First-principles data

In2TeSe, sheet / WC (remark: doubtful) / electron affinity (EA) 4.06 eV
HfPtSSe₃ (Pm), freestanding sheet, 2-layer-thick film / r²SCAN+rVV10 (remark: doubtful) / electron affinity (EA) 4.87 eV
AgGaTe2 (I-42d), (110) surface, 4.5 Å film / HSE06 / electron affinity (EA) 3.45 eV
6H-ZnS (P63mc), (10-10) surface, 7.8 Å film / r²SCAN+D3(BJ)-ATM / electron affinity (EA) 4.00 eV; vs measured: ZnS (zincblende, F-43m): electron affinity 3.9 eV